Simulation summary

We ran r2SCAN ΔSCF on r2SCAN+rVV10 geometries on a C atom (in C4F5; bonded to 2 F and C; C-F 1.32 Å, C-C 1.33 Å) of reacted hexafluorobutadiene (split into C4F5 (on O) and F (on Hf)) on aminated monoclinic HfO2(001) (bridging NH2: 3.8 nm⁻², bridging OH: 3.8 nm⁻²) (adsorption density 0.95 nm⁻²) (remark: its lab check passed, but had no case like this; the surface is metastable, as it has a lower form; other products may be lower; less sure, as electrons probably drifted into a level that the hole pulls down) and found that its core-level C 1s binding energy (from the vacuum level of the adsorbate-free surface, calibrated to one measured line) is 293.97 eV.